According to PBEsol0, NbO14TaY6 (C2/m, no. 12) (remark: doubtful: it includes the strain energy of another functional's geometry) has an alloy formation enthalpy from the Cmcm parent compounds Y3TaO7 and Y3NbO7 of 0.016 meV per atom.